Computed values

## Cd3SeS2 (space group Cmc21)
B3LYP results
remark: doubtful: it includes the strain energy of another functional's geometry
E_mix (ref. CdS and CdSe, both P63mc): 2.880 meV per atom

## Cd3Se2S (space group Cmc2_1, No. 36)
LDA results
remark: doubtful: it includes the strain energy of another functional's geometry
E_mix (ref. CdS and CdSe, both P63mc): 1.574 meV per atom